1. 2H-aluminum nitride, substitutional Tc on the Al site (TcAl), charge state +1, total spin 1/2, point group approx. Cs: HSE06 hybrid DFT combined contribution of all aluminum atoms to the net spin magnetisation 0.05 electrons, combined contribution of all nitrogen atoms to the net spin magnetisation 0.15 electrons, combined contribution of all technetium atoms to the net spin magnetisation 0.80 electrons